{"formula": "BaMn2Bi2O", "sg": "P4/mmm", "xc": "HSE", "net spin moment [Bohr magnetons per atom]": 0.00}